Computed values

At the HSE06 on r²SCAN geometries level, a-InGaZnO<sub>4</sub> (cooling rate 3 K/ps) (without defects) (remark: such values missed their lab check, which had only other elements; a learned potential made the glass) shows a mean size of the quadrupole coupling C_Q of ¹¹⁵In (mean over 7 quenched samples) of 219 MHz, a mean size of the quadrupole coupling C_Q of ¹¹⁵In (lowest of 7 quenched samples) of 191 MHz, a mean size of the quadrupole coupling C_Q of ¹¹⁵In (highest of 7 quenched samples) of 239 MHz and a scatter (1σ) of the mean size of the quadrupole coupling C_Q of ¹¹⁵In (over 7 quenched samples) of 15 MHz.